HfO2 on (001) germanium, Hf atom (bonded to 6 O at 1.95 to 2.40 Å and 1 F at 2.43 Å; bonded to the added F; 2.2 Å into the amorphous HfO2 from the interface) at a Ge dangling bond (backed by three Ge) with added F (charge 0; at the interface) in a stack by PBEsol ΔSCF on HSE06 geometries (remark: atoms' shifts narrowly missed their lab check; one small model of the interface; the frozen core made Hf's shifts 21% too large in test molecules) => core-level shift (CLS) of Hf 4f from its mean binding energy inside the pristine (defect-free) amorphous HfO2 0.58 eV, initial-state component of the Hf 4f binding-energy shift, referenced to the average peak position inside the pristine a-HfO2 0.70 eV, final-state contribution to the Hf 4f core-level shift relative to the mean line inside defect-free amorphous HfO2 -0.12 eV
HfSiO4 (#141), F_O-Vac_Si complex, charge -3, atom: Hf with 7 O at 1.97 to 2.41 Å and 1 F at 2.21 Å, 2.2 Å from the defect by PBEsol ΔSCF on r2SCAN geometries (remark: such values missed their lab check, which had only other elements; the frozen core may make Hf's shifts 10 to 20% too large) => change in hafnium 4f binding energy from its perfect-crystal value -1.16 eV
baddeleyite-type HfO2, C_O-Li_i complex, charge +1, on the O site with 4 Hf at 2.14 to 2.25 Å, atom: Hf with 6 O at 2.05 to 2.28 Å, 1 C at 2.13 Å and 1 Li at 2.81 Å, 2.1 Å from the defect by PBEsol ΔSCF on r2SCAN geometries (remark: such values missed their lab check, which had only other elements; the frozen core may make Hf's shifts 10 to 20% too large) => change in hafnium 4f binding energy from its perfect-crystal value -0.54 eV
monoclinic HfO2(010) between W(110) electrodes with 5.6 more O per nm², Hf atom (bonded to 6 O at 2.05 to 2.18 Å and 1 H at 2.21 Å; bonded to the added H; 2.8 Å into the monoclinic HfO2(010) from the electrode's outer plane) at H on O's site (1.8 Å into the monoclinic HfO2(010) from the electrode's outer plane) in a stack by PBEsol ΔSCF on r2SCAN geometries (remark: atoms' shifts narrowly missed their lab check; one small model of the interface; includes a wider rearrangement of the stack; without the defect, a final state screened by an electron from the metal, up to 1 eV under the poorly screened one; a final state screened by an electron from the metal, up to 1 eV under the poorly screened one; the frozen core made Hf's shifts 21% too large in test molecules) => defect-induced shift in the Hf 4f binding energy of the same atom -0.55 eV, Hf 4f initial-state shift referenced to the same atom without the defect -0.24 eV, final-state (screening) contribution to the Hf 4f binding energy shift relative to the same atom in the defect-free structure -0.31 eV